Computed values

| Compound | Case | Method | Remark | Reaction energy of the ligand's uptake [eV] |
|---|---|---|---|---|
| fluorinated monoclinic ZrO2(-111), with 18.0 F per nm² | reaction Zr* + F* + Hdmae(g) → Zr(dmae)* + HF(g) (dmae = 2-dimethylaminoethoxide) at a top Zr atom (originally bonded to 6 F; already out on the surface, 6.4 Å from its lattice site), in a rebuilt form of the surface, 1.33 nm² cell | RPBE//r2SCAN+rVV10 | not checked against measurements; the surface has many rebuilt forms, and lower ones may exist; the surface is metastable, as it has a lower form | 0.91 |
| CdF2(111) | reaction Cd* + F* + SiI4(g) → CdI* + SiFI3(g) at a top Cd atom (originally bonded to 7 F), 1.50 nm² cell | r2SCAN+rVV10 | not checked against measurements | -1.79 |
| HfF$_4$($\bar{1}$11) facet | reaction HfCl2* + F* + SiCl4(g) → HfCl3* + SiFCl3(g) at a top Hf atom (originally bonded to 6 F), 1.78 nm² surface cell | HSE06-D3(BJ)//r2SCAN+rVV10 | not checked against measurements; a state may be metastable | -0.03 |
| GaF$_3$(01$\bar{1}$2) slab at its fivefold-coordinated site | reaction Ga* + THF(g) → Ga(THF)* at a top Ga atom (originally bonded to 5 F), 2.01 nm² surface cell | RPBE//r2SCAN+rVV10 | not checked against measurements | -0.55 |
| fluorinated bixbyite Y$_2$O$_3$(111) with 3.1 F/nm² | reaction Y* + F* + SiH4(g) → YH* + SiH3F(g) at a top Y atom (originally bonded to 3 O and 3 F), 1.94 nm² surface cell | HSE06-D3(BJ)//r2SCAN+rVV10 | not checked against measurements | 1.25 |
| α-AlF$_3$(01$\bar{1}$2) with a single AlF$_3$ ad-unit | reaction Al(OH)2* + F* + H2O(g) → Al(OH)3* + HF(g) at the added Al atom (originally bonded to 5 F), 1.92 nm² surface cell | RPBE//r2SCAN+rVV10 | not checked against measurements; a state is an ion pair, not a neutral adsorbed molecule | 0.15 |
| (110)-oriented rutile TiO$_2$ with a bare surface | reaction Ti(tfac)3* + Htfac(g) → Ti(tfac)4* + H* (on O) (tfac = trifluoroacetylacetonate) at a top Ti atom (originally bonded to 5 O), 1.15 nm² surface cell | RPBE//r2SCAN+rVV10 | not checked against measurements; a state may be metastable; crowded by its periodic images; sensitive to the slab's thickness | 0.76 |
| fluorinated (110) surface of rutile SnO$_2$ bearing 9.3 F atoms per nm² | reaction Sn(C2H5)2* + F* + Zn(C2H5)2(g) → Sn(C2H5)3* + ZnF(C2H5)(g) at a top Sn atom (originally bonded to 5 O and 1 F), 1.29 nm² surface cell | RPBE//r2SCAN+rVV10 | not checked against measurements; a state may be metastable; sensitive to the slab's thickness | 0.33 |